We ran PBE0@PBE on a neutral Al-on-S antisite defect in ordered AlSe0.75S0.25 (space group Cm) (32-atom cell) and found that its calculated HOMO-LUMO gap is 1.109 eV, its net magnetic moment of the simulation cell (spin only) is 1 μ_B and its largest local spin magnetic moment μ_spin is 0.075 μ_B.

We ran HSE06 on a neutral As vacancy in Al6As2PSb3 (space group P31m) (36-atom cell) (remark: doubtful: the step to a band edge, which was taken from another method's bands, may not hold here) and found that its calculated HOMO-LUMO gap is 0.000 eV.